Task: estimate the ωB97X-D3(BJ) result for gaseous SiHCl(NH2)2.
Answer: dipole moment 2.14 D

Q: What does ωB97M-V without VV10//ωB97X-D3(BJ) give for gaseous PdMe2(PMe3) (name: dimethyl(trimethylphosphine)palladium)?
A: The dipole moment is 4.95 D.

Q: What does ωB97M-V without VV10//ωB97X-D3(BJ) give for gaseous Ti(OMe)4(NHMe2) (name: (dimethylamine)tetramethoxotitanium)?
A: The dipole moment is 1.77 D.

Q: What does ωB97X-D3(BJ) give for gaseous MoH2(CH3O)Cp(CO)2 (remark: a species has a lower, rearranged form)?
A: The dipole moment is 3.50 D.

Task: estimate the ωB97X-D3(BJ) result for gaseous Ru(HCOO)(CH3)(CO)2.
Answer: dipole moment 0.59 D

Q: What does ωB97X-D3(BJ) give for gaseous Ru(HCOO)(acac)(CO)2 (acac: acetylacetonate)?
A: The dipole moment is 2.89 D.

Q: What does ωB97X-D3(BJ) give for gaseous SiHBr(N(CH3)2)2?
A: The dipole moment is 2.49 D.

Task: estimate the ωB97M-V without VV10//ωB97X-D3(BJ) result for gaseous V(NtBu)I3 (name: (tert-butylimido)triiodovanadium).
Answer: dipole moment 3.97 D

Task: estimate the ωB97M-V without VV10//ωB97X-D3(BJ) result for gaseous Sc(NH2)(OiPr)2 (name: amidodiisopropoxoscandium).
Answer: dipole moment 0.83 D

Q: What does ωB97X-D3(BJ) give for gaseous ZrH3F?
A: The dipole moment is 0.60 D.

Task: estimate the ωB97X-D3(BJ) result for gaseous doublet CoH(CH3O)Cl2 (remark: a species has a lower, rearranged form; a species is a high-lying doublet, not what would really form).
Answer: dipole moment 3.22 D

Task: estimate the ωB97X-D3(BJ) result for gaseous TaH4(CH3O).
Answer: dipole moment 2.88 D

Task: estimate the ωB97X-D3(BJ) result for gaseous Mo(OH)F5.
Answer: dipole moment 3.26 D

Q: What does ωB97X-D3(BJ) give for gaseous Mo(OH)BrCl4?
A: The dipole moment is 1.65 D.

Task: estimate the rev-vdW-DF2 result for gaseous Fe(C5H4tBu)(P5) (from the crystal with space group Pnma, 12 formula units per primitive cell).
Answer: dipole moment 3.74 D, ⟨Fe–P⟩ 2.368 Å and ⟨Fe–C⟩ 2.079 Å

Q: What does ωB97X-D3(BJ) give for gaseous Ta(CH3)2I3?
A: The dipole moment is 0.74 D.

Task: estimate the ωB97X-D3(BJ) result for gaseous WO(NH2)4.
Answer: dipole moment 2.39 D

Q: What does ωB97X-D3(BJ) give for gaseous RhF(CO)2?
A: The dipole moment is 3.15 D.

Q: What does ωB97M-V without VV10//ωB97X-D3(BJ) give for gaseous Cu(acac)(C2Me2) (name: (acetylacetonato)(2-butyne)copper)?
A: The dipole moment is 1.25 D.

Task: estimate the rev-vdW-DF2 result for gaseous Lu(C10H10F7O2)3(bipy) (C10H10F7O2 has SMILES CC(C)(C)C(=O)C=C([O-])C(F)(F)C(F)(F)C(F)(F)F) (from the crystal with space group P21/c, 4 formula units per primitive cell, hypothetical packing copied from the Dy analogue).
Answer: dipole moment 8.70 D, ⟨Lu–O⟩ 2.256 Å and ⟨Lu–N⟩ 2.483 Å

Q: What does rev-vdW-DF2 give for gaseous AlC19H38N3O, the monomer of Al2(C17H32N3)2(OMe)2(Me)2 (C17H32N3 has SMILES CCN(CC)C(=NC1CCCCC1)[N-]C1CCCCC1) (from the crystal with space group C2/c, 2 formula units per primitive cell)?
A: The dipole moment is 5.77 D and the lowest vibrational frequency in the harmonic approximation is 18 cm-1.

Task: estimate the ωB97X-D3(BJ) result for gaseous Pt(CH2CHCH2)2(NH2)2 (remark: a species has a lower, rearranged form).
Answer: dipole moment 2.47 D

Task: estimate the ωB97M-V without VV10//ωB97X-D3(BJ) result for gaseous Mn(SiH3)(CO)4 (name: tetracarbonyl(silyl)manganese).
Answer: dipole moment 1.94 D

Task: estimate the ωB97X-D3(BJ) result for gaseous Ta(CH3C(O)O)F4.
Answer: dipole moment 3.97 D